HSE06 on r2SCAN geometries gives an O atom (bonded to 3 In and 1 Ga; 2.74 Å from the defect) at an O vacancy holding one H (charge +1; as H on metal; the missing O was bonded to 2 In and 1 Ga; nearest metals Ga at 1.9 Å, In at 2.1 Å, In at 2.5 Å, Ga at 3.5 Å and In at 3.5 Å) in a-InGaZnO<sub>4</sub> obtained at a quenching rate of 270 K ps⁻¹ (remark: such values missed their lab check; a learned potential made the glass) a NQCC C_Q for ¹⁷O of 3.35 MHz.